DFT results

SrCaRuH6 (F-43m)
functional: LDA
remark: doubtful
harmonic mean of the directional hole effective masses: 9.177 mₑ

Pb4SnSeTe4 (I4mm)
functional: PBEsol
heat of formation: -0.38 eV per atom

ZnGePAs (Cc), S at the P position (S(P)), 1 out of 8
functional: PET-OMat-S (machine-learned potential)
ΔE_sub: -0.02 eV

Sc2WBiO8 (Cmmm)
functional: PBEsol
Debye temperature Θ_D from the average sound velocity: 484.1 K

LaRh2NiB (P2/m), Fe at the Ni position (Fe(Ni)), 1 out of 6
functional: HSE06
density of electronic states g(E) within roughly 0.4 eV on either side of the Fermi level: 0.153 states/eV per atom
spin polarization ratio near the Fermi energy: -31.84 %
total magnetic moment per cell: 1.577 Bohr magnetons
largest on-site spin moment: 2.423 Bohr magnetons

Sr3Cu3Zn8 (Immm)
functional: MS0
density of electronic states g(E) within roughly 0.4 eV on either side of the Fermi level: 0.429 states/eV per atom

Zr3InN2 (P63/mmc), S substituting for N, 1 in 12
functional: GAM
remark: doubtful: it includes the strain energy of another functional's geometry
ΔE_sub: 1.14 eV

Cs3HSe2O8 (C2/m), Rb at the Cs position (Rb(Cs)) (9-fold site), 1 out of 6
functional: HSE06
remark: doubtful: the cells may differ in a second way, such as a distortion that only some of them made, so their differences needn't come from the stated change
ΔE_sub: 0.08 eV

V2Mo2S4TeSe3 (Pm)
functional: HSE06+D3(BJ)
calculated band gap: 0.00 eV

CoNiGeSi (Pmm2), (110) surface, 4.4 Å film
functional: PBEsol
remark: doubtful: the cells may differ in a second way, such as a distortion that only some of them made, so their differences needn't come from the stated change
net magnetic moment μ: 0.00 Bohr magnetons per atom

W2MoS4Se2 (P-6m2), vanadium at the Mo position, 1 out of 4
functional: HSE06+D3(BJ)
calculated largest spacing between adjacent energy levels near the Fermi level: 1.051 eV
calculated E_gap (HOMO-LUMO): 0.000 eV

Ti2W2Co3PtSi8 (C2/m)
functional: r2SCAN
average distance from Pt to its 6 nearest neighbors: 2.498 angstrom
average distance from Co to its 6 nearest neighbors: 2.377 angstrom